Simulation summary

fluorite ceria, +4.5% shear strain between [110] and [001] by PET-OMat-S (machine-learned potential) => energy difference ΔE with respect to the unstrained lattice 4.272 meV atom⁻¹, stress in shear 2.207 GPa
Ba3CaP2O (space group P4/mmm) by PBEsol => mean atomic volume 32.5 Å³/atom